When Cu3Mn(PO4)4 (Pm) is calculated with r2SCAN+U, the magnetic moment on the manganese atom is 3.19 μ_B. When Zr3TiF15 (C2/c) is calculated with r2SCAN+U, the magnetic moment on the titanium atom is 0.73 μ_B. We ran r2SCAN+U on Ba3LaFe2O9 (P-3m1) and found that its magnetic moment on the iron atom is 3.26 μ_B. When BaRhIrZn (R3m) is calculated with r²SCAN, the magnetic moment on the rhodium atom is 0.33 μ_B and the magnetic moment on the iridium atom is 0.26 μ_B.